Simulation summary

[hybrid DFT (HSE06)] tetragonal TiSrO3, Mn_Ti, charge 0, spin 3/2, about C1 symmetry, nucleus: Sr with 12 O at 2.67 to 2.88 Å, 3.34 Å from the atom with the most spin, mean of 6 alike (remark: some of the distortion may be the host's own; its structure isn't quite that of the measured centre; the isotropic part lacks core polarization): isotropic ⁸⁷Sr hyperfine coupling constant = -0.36 MHz, ⁸⁷Sr anisotropic hyperfine coupling b (A∥ = a + 2b) = -0.09 MHz
[r2SCAN+rVV10] fluorinated TiO2 anatase (001) with on-top F at 4.7 per nm², etch step *TiF + HF(g) → *TiF-F + H (on 1 O) (HF splitting its H-F bond), surface area of 1.28 nm² per cell (remark: not checked against measurements): adsorption energy before reaction (negative if bound) = -0.66 eV, reaction energy ΔE_r from the isolated reactants to the product = -1.06 eV
[r2SCAN-D4//ωB97X-D3(BJ)] gas-phase oxygen transfer Ir(hfac)(CO)2 + N2O → IrO(hfac)(CO)2 + N2, hfac: hexafluoroacetylacetonate (remark: the same calculation in ωB97M-V missed its lab check on activation energies; a far lower saddle may exist): singlet TS enthalpy at 298 K with respect to the isolated reactants (step 2 of 2) = 165.6 kJ mol⁻¹
[HSE06 on r2SCAN geometries] amorphous Ga-Zn mixed oxide with a molar Ga-to-Zn ratio of 1:1, Ga atom (bonded to 4 O at 1.84 to 1.90 Å), quenched sample no. 6, free of defects (remark: such values missed their lab check; a learned potential made the glass): quadrupole interaction constant C_Q of the ⁷¹Ga nucleus = -15.4 MHz
[harmonic transition-state theory on r2SCAN+rVV10//rev-vdW-DF2] reaction Sc(MeCp)3* → Sc(cyclo[C(CH2)CHCHCHCH])(MeCp)2* + H* on Al/Sc-terminated Al3Sc(111) precovered with 2.0 (MeCp) per nm², in-plane cell area 2.03 nm² (remark: the same calculation in rev-vdW-DF2 missed its lab check on clean surfaces' barriers; the surface itself rearranges; may be too fast, as any rise to the separated fragments isn't counted): log10 k_f(200 °C) in s⁻¹ = 3.9, log10 k_f(300 °C) in s⁻¹ = 5.6, log10 k_f(400 °C) in s⁻¹ = 6.7
[r2SCAN-D4//ωB97X-D3(BJ)] the gas-phase dissociative electron attachment e⁻ + Hf(NMe2)3(NSi2H6) → Hf(NMe2)2(NSi2H6)⁻ + NMe2 (remark: not checked against measurements): thermochemical reaction threshold ΔE(0 K) = 3.33 eV
[DFT (r2SCAN)] polar orthorhombic (Pca21) HfO2 with Ca on 6.25% of the cation sites and W on 6.25% of the cation sites, stress-free, one quasi-random Hf28Ca2W2O64 cell, single domain, axis 1 the long one and 3 along the polarization as counted from fluorite (remark: not checked against measurements): piezoelectric modulus e33 = -1.39 C m⁻², piezoelectric modulus e31 = -2.31 C m⁻², piezoelectric modulus e32 = -1.57 C m⁻², piezoelectric modulus e15 = -0.34 C m⁻², piezoelectric modulus e24 = 0.63 C m⁻²
[DFT (r2SCAN)] amorphous In-Ga-Zn oxide (In:Ga:Zn = 1:4:1), Ga atom (bonded to 4 O; to 5 O without the defect; 3.84 Å from the defect) at interstitial H (charge -1; as a hydroxyl; nearest metals Zn at 2.4 Å, Ga at 2.5 Å, In at 2.6 Å, Zn at 2.7 Å and Zn at 2.7 Å) (remark: not checked against measurements; a learned potential made the glass; it may ionize in a larger cell; metals trap two of the electrons, and in HSE06 such forms are almost never as stable as charge +1; without the cell's charged background, about 0.2 eV higher per unit of positive charge; with the core hole its sign may differ): initial-state Ga 1s core-level binding energy shift relative to the Ga average in the defect-free film = 0.51 eV, initial-state Ga 1s core-level binding energy shift relative to the same atom in the defect-free structure = 0.57 eV
[rev-vdW-DF2//r2SCAN+rVV10] ZrCl4 adsorbate on a clean amorphous HfO2 substrate, coverage 0.84 per nm², reacted: split into ZrCl3 (on Hf and O) and Cl (on Hf), 1 Zr-Cl bond opened (remark: not checked against measurements; one small patch, and a learned potential made the glass; other products may be lower): reactive adsorption energy relative to the gas-phase molecule (negative = exothermic) = -3.43 eV
[DFT (r2SCAN)] Pd in Fm-3m, interstitial He, another low site, He next to 4 Pd, 1.61 Å from the nearest ideal Pd site (remark: run without spin, though r2SCAN would give the crystal moments): net Bader charge of helium = -0.07 e, V_Bader(He) = 3.6 Å³
[HSE06 ΔSCF on r2SCAN geometries] amorphous 1:2:1 indium-gallium-zinc oxide, Ga atom (neighbours O at 1.86, 1.90 and 1.93 Å; H at 1.54 Å; nearest metal Ga at 3.21 Å; 1.54 Å from the defect) at interstitial H (charge -1; as H on metal; nearest metals Ga at 1.5 Å, Ga at 2.6 Å, Ga at 2.8 Å, Ga at 3.4 Å and Zn at 3.4 Å) (remark: not checked against measurements; a learned potential made the glass; usually not the lowest form at this charge; includes a lasting rearrangement of the glass; without the cell's charged background, about 0.2 eV higher per unit of positive charge): Ga 2p core-level shift (CLS) from the mean Ga binding energy in the pristine film = -0.14 eV
[hybrid DFT (HSE06)] monoclinic ZrO2 in #14, nearest-neighbor Nb_Zr–Sr_Zr pair, charge 0, spin 1/2, about C1 symmetry, nucleus: Sr with 7 O at 2.34 to 2.47 Å, part of the defect, 2.38 Å from the atom with the most spin (remark: this charge is never the stable one; the isotropic part lacks core polarization): isotropic ⁸⁷Sr hyperfine coupling constant = -16.0 MHz, ⁸⁷Sr anisotropic hyperfine coupling b (A∥ = a + 2b) = -5.05 MHz